| formula | space group | case | functional | remark | result |
|---|---|---|---|---|---|
| monoclinic HfBr₄ | #13 | - | LDA | - | volume per atom 27.6 Å3/atom |
| tetragonal MgCu₂GeSe₄ | #121 | uniaxial strain ε = +1.5% along [001] | PET-OMat-S (machine-learned potential) | without LO-TO splitting | ω_max(Γ) 284 cm^-1 |